SnSb₂S₂Te₂ (R3m, #160), free-standing 2D crystal, 2-layer
functional: hybrid DFT (HSE06)
remark: doubtful: the step to a band edge, which was taken from another method's bands, may not hold here
electron affinity: 4.05 eV

HfSnS₃ (Pnma, #62), (010) surface plane, 7.4 Å thick film
functional: DFT (LDA)
electron affinity: 4.63 eV

AlGaNP (P3m1, #156), (11-20) surface plane, 3.5 Å thick film
functional: hybrid DFT (HSE06)
electron affinity: 2.87 eV

BiSbTe₃ (R3m, #160), free-standing 2D crystal, 1L nanosheet
functional: PBE+D3(BJ)
remark: doubtful
electron affinity: 4.26 eV